- cassiterite (tin dioxide), Co_Sn, charge 0, spin 1/2, about D2h symmetry, nucleus: Sn with 6 O at 2.06 to 2.09 Å, 3.68 Å from the atom with the most spin, mean of 4 alike: HSE06 hybrid DFT (remark: the isotropic part lacks core polarization) principal ¹¹⁹Sn hyperfine value (smallest in size) -47.1 MHz, principal ¹¹⁹Sn hyperfine value (middle in size) -47.4 MHz, principal ¹¹⁹Sn hyperfine value (largest in size) -48.1 MHz
- α-quartz SiO2 [P3221], Hf on Si's site next to Sn on Si's site, charge -1, spin 1/2, about C1 symmetry, nucleus: Sn with 4 O at 1.99 to 2.06 Å, part of the defect and with the most spin: HSE06 hybrid DFT (remark: a lower, rearranged state exists; the isotropic part lacks core polarization) principal ¹¹⁹Sn hyperfine value (smallest in size) -14008 MHz, principal ¹¹⁹Sn hyperfine value (middle in size) -14055 MHz, principal ¹¹⁹Sn hyperfine value (largest in size) -14702 MHz